Simulation summary

Within r2SCAN, NbV5 intermetallic [P-3m1, #164] is found to have a D_calc of 6.58 g/cc, a decomposition energy (negative if stable) of 27 meV/atom and an electronic density of states at the Fermi level N(EF) of 0.79 per eV per atom.
Y2PS [R-3m] was studied in r2SCAN, with independent particles, where its k (film, λ = 365 nm) equals 1.15 and its optical constant n of the film at a wavelength of 365 nm equals 2.63.